formula & space group & functional & result \\
\hline
Y4AuTe2Se & P2/m & r2SCAN+rVV10 & occupation n_4d per Y atom 2.2; E_F-referenced center of mass of the occupied Y 4d partial DOS -2.85 eV; occupation n_5d per Au atom 9.5; E_F-referenced center of mass of the occupied Au 5d partial DOS -5.28 eV; occupation n_5s per Te atom 1.6; E_F-referenced center of mass of the occupied Te 5s partial DOS -12.42 eV \\
NaSc(HPO4)2 & No. 9 & DFT-r2SCAN & occupation n_2p per O atom 5.0; VBM-referenced center of mass of the occupied O 2p partial DOS -2.65 eV \\
Y-Co-Ir compound YCoIr & No. 74 & DFT-r2SCAN & occupation n_4d per Y atom 2.2; E_F-referenced center of mass of the occupied Y 4d partial DOS -2.76 eV; occupation n_3d per Co atom 7.7; E_F-referenced center of mass of the occupied Co 3d partial DOS -2.56 eV; occupation n_5d per Ir atom 8.1; E_F-referenced center of mass of the occupied Ir 5d partial DOS -2.93 eV \\
thallium copper titanium sulfide Tl2Cu2TiS4 & No. 132 & DFT-r2SCAN & occupation n_6s per Tl atom 1.9; VBM-referenced center of mass of the occupied Tl 6s partial DOS -4.87 eV; occupation n_6p per Tl atom 0.9; occupation n_3d per Cu atom 9.7; VBM-referenced center of mass of the occupied Cu 3d partial DOS -2.06 eV; occupation n_3d per Ti atom 2.9 \\
PdB2O4 & I-42d & DFT-r2SCAN & occupation n_4d per Pd atom 8.6; VBM-referenced center of mass of the occupied Pd 4d partial DOS -1.59 eV; occupation n_2p per B atom 1.1; VBM-referenced center of mass of the occupied B 2p partial DOS -7.23 eV; occupation n_2p per O atom 4.9; VBM-referenced center of mass of the occupied O 2p partial DOS -5.10 eV \\
lanthanum rhodium gallium arsenide La2Rh4GaAs3 & No. 115 & DFT-r2SCAN & occupation n_4p per As atom 3.4; E_F-referenced center of mass of the occupied As 4p partial DOS -4.28 eV \\
Au2ZnSb & C2/m & DFT-r2SCAN & occupation n_5d per Au atom 9.7; E_F-referenced center of mass of the occupied Au 5d partial DOS -4.73 eV; occupation n_3d per Zn atom 10; E_F-referenced center of mass of the occupied Zn 3d partial DOS -7.60 eV; occupation n_5s per Sb atom 1.9; E_F-referenced center of mass of the occupied Sb 5s partial DOS -9.27 eV \\
Cs2PbBr2Cl4 & No. 139 & r2SCAN+rVV10 & occupation n_5p per Cs atom 6.0; VBM-referenced center of mass of the occupied Cs 5p partial DOS -6.06 eV; occupation n_6s per Pb atom 1.3; VBM-referenced center of mass of the occupied Pb 6s partial DOS -7.71 eV; occupation n_6p per Pb atom 1.7; occupation n_4p per Br atom 5.4 \\
NaBiF4 & P4/mmm & DFT-r2SCAN & occupation n_6s per Bi atom 1.9; VBM-referenced center of mass of the occupied Bi 6s partial DOS -7.10 eV; occupation n_6p per Bi atom 0.9; VBM-referenced center of mass of the occupied Bi 6p partial DOS -3.95 eV; occupation n_2p per F atom 5.7; VBM-referenced center of mass of the occupied F 2p partial DOS -2.56 eV \\
ScMgAg4 & Cmmm & DFT-r2SCAN & occupation n_3d per Sc atom 2.0; E_F-referenced center of mass of the occupied Sc 3d partial DOS -1.83 eV; occupation n_4d per Ag atom 9.8; E_F-referenced center of mass of the occupied Ag 4d partial DOS -5.09 eV \\
Ba2Pt4Ge3As & P-4m2 & DFT-r2SCAN & occupation n_4p per Ge atom 2.9; E_F-referenced center of mass of the occupied Ge 4p partial DOS -3.51 eV; occupation n_4s per As atom 1.7; E_F-referenced center of mass of the occupied As 4s partial DOS -11.42 eV; occupation n_4p per As atom 3.7; E_F-referenced center of mass of the occupied As 4p partial DOS -3.88 eV \\
LaYRh2B2N2 & No. 99 & DFT-r2SCAN & occupation n_5d per La atom 1.6; E_F-referenced center of mass of the occupied La 5d partial DOS -3.75 eV; occupation n_4f per La atom 0.2; E_F-referenced center of mass of the occupied La 4f partial DOS -2.91 eV; occupation n_4d per Y atom 1.5; E_F-referenced center of mass of the occupied Y 4d partial DOS -3.50 eV \\
Ni-Cu-Zn compound Ni5Cu2Zn2 & No. 12 & DFT-r2SCAN & occupation n_3d per Ni atom 9.0; E_F-referenced center of mass of the occupied Ni 3d partial DOS -1.69 eV; occupation n_3d per Cu atom 9.8; E_F-referenced center of mass of the occupied Cu 3d partial DOS -3.13 eV; occupation n_3d per Zn atom 10; E_F-referenced center of mass of the occupied Zn 3d partial DOS -7.43 eV \\
hafnium titanium tin nitride Hf2Ti4Sn3N3 & No. 15 & DFT-r2SCAN & occupation n_5d per Hf atom 2.8; E_F-referenced center of mass of the occupied Hf 5d partial DOS -3.59 eV; occupation n_3d per Ti atom 2.8; E_F-referenced center of mass of the occupied Ti 3d partial DOS -2.53 eV; occupation n_5s per Sn atom 1.4; E_F-referenced center of mass of the occupied Sn 5s partial DOS -8.13 eV \\
Hf-Au compound HfAu5 & No. 12 & DFT-r2SCAN & occupation n_5d per Hf atom 3.1; E_F-referenced center of mass of the occupied Hf 5d partial DOS -3.42 eV; occupation n_5d per Au atom 9.7; E_F-referenced center of mass of the occupied Au 5d partial DOS -4.77 eV \\
C10H7FN2O2 & No. 4 & r2SCAN+rVV10 & occupation n_2p per N atom 3.7; VBM-referenced center of mass of the occupied N 2p partial DOS -6.13 eV; occupation n_2p per F atom 5.2; VBM-referenced center of mass of the occupied F 2p partial DOS -6.19 eV \\